First-principles data

According to r2SCAN, Ba2CuOsO6 in I4/mmm has a density of 7.77 g/cm³, an energy above competing phases of 9 meV/atom, a cohesive energy of 5.26 eV/atom and a states at Fermi level of 0.61 per eV per atom.
According to r2SCAN+rVV10, cubic Rb2PbF6 (rubidium hexafluoroplumbate(IV)) in Fm-3m, #225 has a density of 5.00 g/cm³.
At the r2SCAN+U level, orthorhombic thallium iron fluoride Tl7Fe2F11 in Amm2, #38 shows a density of 7.86 g/cm³ and an energy above competing phases of 34 meV/atom.
At the r2SCAN+rVV10 level, rhombohedral nickel manganese iodide NiMnI2 in R3m, #160 shows a density of 5.94 g/cm³, an energy above competing phases of 417 meV/atom and a cohesive energy of 3.01 eV/atom.
At the r2SCAN level, tetragonal Sr-Pd compound Sr7Pd in I4/m, #87 shows a density of 3.13 g/cm³, a cohesive energy of 2.21 eV/atom and a states at Fermi level of 0.78 per eV per atom.
At the r2SCAN+U level, cubic copper iron oxide Cu3Fe5O12 in Im-3, #204 shows a density of 5.61 g/cm³, an energy above competing phases of 165 meV/atom and a states at Fermi level of 0.23 per eV per atom.
At the r2SCAN level, rhombohedral gallium vanadium oxide GaVO3 in R-3, #148 shows a density of 5.66 g/cm³ and a cohesive energy of 5.54 eV/atom.
At the r2SCAN level, cubic trihafnium tetranitride shows a density of 13.02 g/cm³, an energy above competing phases of 87 meV/atom and a cohesive energy of 7.25 eV/atom. When Hf3N4 (I-43d) is measured, the density is 13.06 g/cm³ (cubic (c-Hf3N4)).